Calculated properties

At the r2SCAN+U shifted to the HSE06 gap level, tetragonal CuCdCr4O8 (I-4m2) shows a refractive index in the long-wavelength limit of 2.27, an ion-clamped dielectric constant of 5.14, a n at 589 nm of 2.63, a long-wavelength birefringence of 0.167, a 589 nm birefringence of 0.442 and a direct absorption edge (α = 1 μm⁻¹) of 2.29 eV.